Calculated properties

With LDA, we obtain for ordered Sn0.25Ge0.125Si0.625 [Pm, #6] an alloy formation enthalpy from the Pm parent compounds Sn3Si5 and Ge3Si5 of 6.517 meV/atom.